Simulation summary

formula; symmetry; case; method; result
Nb3CN2; P-6m2; O substituting for C, 1 in 4; PBE; density of states N(E) averaged over approximately EF ± 0.4 eV 0.277 states/eV per atom
TiNbGe4; F222; -; PBEsol; E_f -0.47 eV/atom